Computed values

gas-phase ligand exchange Ir(acac)(cod) + Al(CH3)3 → Ir(CH3)(cod) + Al(acac)(CH3)2, acac: acetylacetonate, cod: 1,5-cyclooctadiene / ωB97M-V//ωB97X-D3(BJ) (remark: not checked against measurements) / ΔH of reaction at 298 K -38.8 kJ/mol / ΔG of reaction at 100 °C and 1 bar -44.2 kJ/mol / ΔG of reaction at 200 °C and 1 bar -46.6 kJ/mol / ΔG of reaction at 300 °C and 1 bar -49.2 kJ/mol / ΔG of reaction at 400 °C and 1 bar -52.0 kJ/mol
gas-phase oxidative addition Ir(C₂H₄)(acac) + CH₄ → IrH(C₂H₄)(acac)(CH₃), acac = pentane-2,4-dionate, acac: acetylacetonate / PBE0-D3(BJ)//ωB97X-D3(BJ) (remark: the same calculation in ωB97M-V missed its lab check on transition metals' reaction enthalpies) / ΔH of reaction at 298 K -96.3 kJ/mol
gas-phase protolysis W((CH3)3CN)2(N(CH3)2)2 + HI → W((CH3)3CN)2(N(CH3)2)I + HN(CH3)2 / PW6B95-D3(BJ)//ωB97X-D3(BJ) (remark: the same calculation in ωB97M-V missed its lab check on transition metals' reaction enthalpies) / ΔH of reaction at 298 K -76.2 kJ/mol
gas-phase reaction RhCl3 → RhCl2 + Cl / CCSD(T)//PBE0-D3(BJ) (remark: not checked against measurements; a ground state's spin is unsure; the program warned about an electronic state) / molar reaction enthalpy at 298 K 201.4 kJ/mol
homogeneous gas-phase protolytic reaction between WBr₅ and PH₃ producing W(PH₂)Br₄ and HBr / r²SCAN-D4//ωB97X-D3(BJ) (remark: the same calculation in ωB97M-V missed its lab check on transition metals' reaction enthalpies; strong spin-orbit coupling is left out) / ΔH of reaction at 298 K 32.1 kJ/mol
homogeneous gas reaction SiCl(CH₃)₃ + CF₃ → SiCl(CH₂)(CH₃)₂ + CHF₃ (abstraction route) / r²SCAN-D4//ωB97X-D3(BJ) / ΔH of reaction at 298 K -12.8 kJ/mol
homogeneous gas reaction in which W(CH₃)₃Br₂ and Al(CH₃)₃ swap ligands to yield W(CH₃)₄Br and Al(CH₃)₂Br / PW6B95-D3(BJ)//ωB97X-D3(BJ) (remark: not checked against measurements; strong spin-orbit coupling is left out) / ΔH of reaction at 298 K -3.7 kJ/mol
the gas-phase ligand exchange BH2Br + SiH4 → BH3 + SiH3Br / PBE0-D3(BJ)//ωB97X-D3(BJ) (remark: not checked against measurements) / ΔH of reaction at 298 K 8.1 kJ/mol